With transition-state theory on optB88-vdW//r²SCAN+rVV10, we obtain for the reaction O-[C2H6ClSi]* + Ru(EtCp)2 → O-Ru(EtCp)* + [C2H6ClSi]EtCp (Ru(EtCp)2 = bis(ethylcyclopentadienyl)ruthenium) at a full inhibitor layer of dichlorodimethylsilane (bound by SiMe2Cl2 + H* → SiC2H6Cl* + HCl; 2.8 per nm²), less one molecule per cell, on a-SiO2 with a surface OH coverage of 4.1 per nm² (1.45 nm² cell, gas at 10 Pa) (remark: not checked against measurements; from a constrained structure, not a true saddle; one patch of a glass that a learned potential made; the slab has a lower form; with estimated vibrations) a log10 of the net rate per site in s⁻¹ at 150 °C, for this reaction in the absence of competing ones of -32.0, a log10 of the net rate per site in s⁻¹ at 250 °C, for this reaction in the absence of competing ones of -25.3 and a log10 of the net rate per site in s⁻¹ at 350 °C, for this reaction in the absence of competing ones of -20.7.
With transition-state theory on optB88-vdW//r²SCAN+rVV10, we obtain for the reaction C2H3O2* + NH3 → AcOH + NH2* at a full inhibitor layer of acetic acid (bound by AcOH → C2H3O2* + ½ H2; 7.6 per nm²) on clean ruthenium (0001) surface (1.57 nm² cell, gas at 10 Pa) (remark: r2SCAN+rVV10 missed its lab check on layers' densities and losses; includes a rearrangement of the surface) a log10 of the net rate per site in s⁻¹ at 150 °C, for this reaction in the absence of competing ones of -11.4, a log10 of the net rate per site in s⁻¹ at 250 °C, for this reaction in the absence of competing ones of -9.1, a log10 of the net rate per site in s⁻¹ at 350 °C, for this reaction in the absence of competing ones of -7.5 and a log10 of the net rate per site in s⁻¹ at 450 °C, for this reaction in the absence of competing ones of -6.3.